GGA-PBE run on rutile magnesium fluoride, Pnnm before geometry optimization finished: energy relative to the rutile phase = 0.000 meV atom⁻¹
GGA-PBEsol run on cotunnite-type magnesium hydride finished: energy relative to the rutile phase = 48.58 meV atom⁻¹
rigid-ion Morse (force field) run on rutile tin dioxide, starting from the Imma phase finished: energy relative to the rutile phase = 0.000 meV atom⁻¹
SevenNet-l3i5+D3(BJ) (machine-learned potential) run on hexagonal hafnia (P6_222) finished: energy relative to the rutile phase = 367.2 meV atom⁻¹
rigid-ion Morse (force field) run on tetragonal germania (I4/m) (remark: doubtful: it includes the strain energy of another functional's geometry) finished: energy relative to the rutile phase = 297.2 meV atom⁻¹
GFN1-xTB (tight binding) run on fluorite titanium dioxide (Fm-3m) finished: energy relative to the rutile phase = 366.8 meV atom⁻¹
PW91 run on orthorhombic chromium dioxide (Pbcn) (remark: doubtful: it includes the strain energy of another functional's geometry) finished: energy relative to the rutile phase = 33.53 meV atom⁻¹
r²SCAN run on cubic molybdenum dioxide (Fm-3m) (remark: doubtful: it includes the strain energy of another functional's geometry) finished: energy relative to the rutile phase = 47.97 meV atom⁻¹
r²SCAN run on tetragonal palladium dioxide (I4_1/amd) (remark: doubtful: it includes the strain energy of another functional's geometry) finished: energy relative to the rutile phase = 175.9 meV atom⁻¹
GGA-PBE run on fluorite ruthenium(IV) oxide (remark: doubtful: it includes the strain energy of another functional's geometry) finished: energy relative to the rutile phase = 208.4 meV atom⁻¹
r²SCAN run on NbO2 (I41/amd) (remark: doubtful: it includes the strain energy of another functional's geometry) finished: energy relative to the rutile phase = 33.05 meV atom⁻¹